First-principles data

Within DLPNO-CCSD(T)/CBS//B3LYP-D4 plus ωB97M-V/SMD solvation, Br2 + Cd(OH)(TeH)(H2O)2 → TeHBr + CdBr(OH)(H2O)2 (in water) (undissociated molecules at 1 mol/L in pure water, no explicit solvent) (remark: checked against only a few measurements) is found to have a ΔG_rxn at 25 °C of -151.0 kJ mol⁻¹.
Within r2SCAN-D4/SMD//B3LYP-D4, the aqueous reaction HF + Si(OH)3(OSiF(OH)2) → SiF(OH)3 + SiF(OH)3 (undissociated molecules at 1 mol/L in pure water, no explicit solvent) (remark: checked against only a few measurements; the continuum hydrates HF too weakly) is found to have a ΔG_rxn at 25 °C of -34.7 kJ mol⁻¹.
the aqueous reaction Si(NH2)3(NHSiF3) + H2O → Si(NH2)4 + SiF3(OH) (undissociated molecules at 1 mol/L in pure water, no explicit solvent) was studied in DLPNO-CCSD(T)/CBS//B3LYP-D4 plus ωB97M-V/SMD solvation (remark: checked against only a few measurements), where its ΔG_rxn at 25 °C equals -21.5 kJ mol⁻¹.
Within r2SCAN-D4/SMD//B3LYP-D4, the aqueous reaction S(O)2(OH)(OOH) + Ge(GeH3)4 → H2SO4 + Ge(GeH3)3(OGeH3) (undissociated molecules at 1 mol/L in pure water, no explicit solvent) (remark: checked against only a few measurements) is found to have a ΔG_rxn at 25 °C of -337.7 kJ mol⁻¹.
the aqueous reaction H3PO4 + Al(NH2)2(NH3)(NHAl(NH2)2(NH3)) → P(O)(OH)2(OAl(NH2)2(NH3)) + Al(NH2)3(NH3) (undissociated molecules at 1 mol/L in pure water, no explicit solvent) was studied in PBE0-D3(BJ)/SMD//B3LYP-D4 (remark: checked against only a few measurements), where its ΔG_rxn at 25 °C equals -154.2 kJ mol⁻¹.
H2O2 + AlCl2(SbH2)(H2O) → H2O + AlCl2(OSbH2)(H2O) (in water) (undissociated molecules at 1 mol/L in pure water, no explicit solvent) was studied in ωB97M-V/C-PCM//B3LYP-D4 (remark: checked against only a few measurements), where its ΔG_rxn at 25 °C equals -422.6 kJ mol⁻¹.
Within ωB97M-V/SMD//B3LYP-D4, Si(OH)(CH3)(OSiH3)2 + NH2OH → CH4 + Si(OH)(ONH2)(OSiH3)2 (in water) (undissociated molecules at 1 mol/L in pure water, no explicit solvent) (remark: checked against only a few measurements) is found to have a ΔG_rxn at 25 °C of -84.2 kJ mol⁻¹ and a ΔE_elec of reaction of -91.5 kJ mol⁻¹.
HF + SiF3(CF3) → CHF3 + SiF4 (in water) (undissociated molecules at 1 mol/L in pure water, no explicit solvent) was studied in DLPNO-CCSD(T)/CBS//B3LYP-D4 plus ωB97M-V/SMD solvation (remark: checked against only a few measurements; the continuum hydrates HF too weakly), where its ΔG_rxn at 25 °C equals -187.6 kJ mol⁻¹.
Within DLPNO-CCSD(T)/CBS//B3LYP-D4 plus ωB97M-V/SMD solvation, Si(NH2)3(SiH3) + H2O2 → Si(NH2)3(OSiH3) + H2O (in water) (undissociated molecules at 1 mol/L in pure water, no explicit solvent) (remark: checked against only a few measurements) is found to have a ΔG_rxn at 25 °C of -556.2 kJ mol⁻¹.
Within PBE0-D3(BJ)/SMD//B3LYP-D4, H2O2 + Si(OH)3(SiH2F) → H2O + Si(OH)3(OSiH2F) (in water) (undissociated molecules at 1 mol/L in pure water, no explicit solvent) (remark: checked against only a few measurements) is found to have a ΔG_rxn at 25 °C of -556.6 kJ mol⁻¹.